DFT results

Q: What does DFT-PBEsol give for a (100) slab of RuNi$_{3}$ (space group Pmmn) (6.2 Å thick layer)?
A: The work function φ is 5.24 eV.

Q: What does DFT-PBEsol give for a (010) slab of TaNbP$_{4}$ (space group Cm) (9.7 Å thick layer)?
A: The surface formation energy is 2.12 J m⁻².

Q: What does DFT-PBEsol give for CuAl$_{6}$ (space group C2/m)?
A: The average DOS within approximately ±0.4 eV of the Fermi level is 0.396 states/eV per atom.

Task: estimate the DFT-PBE result for N substituting for C in 3C-SiC (space group F-43m) (12.5% N).
Answer: unit-cell edge length a 4.358 Å, ⟨d⟩ from the doped site to its 4 NNs 1.929 Å and relative change in volume per atom -1.372 %

Q: What does DFT-PBE give for a (0001) slab of SiGe (space group R$\bar{3}$m) (H-terminated 19.4 Å slab)?
A: The electron affinity is 3.77 eV.

Q: What does PBE+D3(BJ) give for a two-dimensional (2D) nanosheet of TaMoS$_{4}$ (space group Cm) (1-layer-thick film)?
A: The average DOS within approximately ±0.2 eV of the Fermi level is 0.473 states/eV per atom.

Q: What does DFT-PBEsol give for TaVN$_{2}$ (space group P$\bar{6}$m2) (remark: without LO-TO splitting)?
A: The highest-frequency Γ mode without LO–TO splitting is 656 cm^-1.

Task: estimate the DFT-PBEsol result for In3GaN4 (space group P-43m).
Answer: ω$_{max}$(Γ) of the simulation cell 596.0 cm^-1 and alloy formation enthalpy from the F$\bar{4}$3m parent compounds InN and GaN 30.02 meV atom⁻¹